Calculated properties

We ran TASK on r2SCAN+rVV10 geometries on W-site-doped 2H-WS₂ (P63/mmc) with an atomic ratio Mn/(W + Mn) of 4.17% (7.7×10²⁰ cm⁻³) (bulk van der Waals crystal, ordered neutral dopants, lattice fixed at undoped-host r2SCAN+rVV10 values, mm2 (C2v) site, without spin-orbit coupling) (remark: not checked against measurements; another form is close in energy, and other methods may prefer it; the valence band edge is ill-defined) and found that its calculated ⟨EIB⟩ − EV of the lowest majority-spin gap impurity band is 0.08 eV, its calculated minimum energy of the lowest spin-majority impurity band in the band gap, measured from the valence band maximum is 0.02 eV, its calculated lowest spin-majority gap impurity band, upper edge above the VBM is 0.16 eV, its occupied fraction of the lowest majority-spin defect band in the energy gap is 100 %, its localisation on the Mn atom of the lowest majority-spin in-gap impurity band is 13 % and its weight on atoms neighboring Mn of the lowest majority-spin impurity band in the band gap is 14 %.
When heavily vanadium-doped β-Ga₂O₃ (C2/m) with dopants occupying 8.33% of the gallium sites (3.2×10²¹ atoms/cm³) (neutral dopant in a periodic supercell, site coordinated by 6 O, undoped r2SCAN lattice parameters, without SOC) is calculated with TASK on r2SCAN geometries (remark: not checked against measurements), the calculated ⟨EIB⟩ − EV of the lowest majority-spin gap impurity band is 2.37 eV, the calculated minimum energy of the lowest spin-majority impurity band in the band gap, measured from the valence band maximum is 2.29 eV, the calculated lowest spin-majority gap impurity band, upper edge above the VBM is 2.43 eV, the occupied fraction of the lowest majority-spin defect band in the energy gap is 100 %, the localisation on the V atom of the lowest majority-spin in-gap impurity band is 88 % and the weight on atoms neighboring V of the lowest majority-spin impurity band in the band gap is 7 %.
When rutile GeO₂ (P42/mnm) doped with Mo on 6.25% of the Ge sites (2.2×10²¹ cm⁻³) (neutral dopants on a regular lattice, r2SCAN cell of the dopant-free crystal, SOC off) is calculated with DFT-r2SCAN (remark: not checked against measurements), the calculated ⟨EIB⟩ − EV of the lowest majority-spin gap impurity band is 1.04 eV, the calculated minimum energy of the lowest spin-majority impurity band in the band gap, measured from the valence band maximum is 0.93 eV, the calculated lowest spin-majority gap impurity band, upper edge above the VBM is 1.12 eV, the occupied fraction of the lowest majority-spin defect band in the energy gap is 100 %, the localisation on the Mo atom of the lowest majority-spin in-gap impurity band is 79 % and the weight on atoms neighboring Mo of the lowest majority-spin impurity band in the band gap is 7 %.
We ran HSE06 on r2SCAN geometries on cubic BN (F-43m) with a 6.25% Ge fraction on the N sublattice (5.3×10²¹ cm⁻³) (neutral dopants in a periodic supercell, lattice constants fixed at the undoped r2SCAN values, -43m site symmetry, without SOC) (remark: not checked against measurements; another form is close in energy, and other methods may prefer it; its carriers are neither clearly free nor bound; the valence band edge is ill-defined) and found that its calculated ⟨EIB⟩ − EV of the lowest majority-spin gap impurity band is 1.41 eV, its calculated minimum energy of the lowest spin-majority impurity band in the band gap, measured from the valence band maximum is 1.09 eV, its calculated lowest spin-majority gap impurity band, upper edge above the VBM is 2.11 eV, its occupied fraction of the lowest majority-spin defect band in the energy gap is 100 %, its localisation on the Ge atom of the lowest majority-spin in-gap impurity band is 35 % and its weight on atoms neighboring Ge of the lowest majority-spin impurity band in the band gap is 30 %.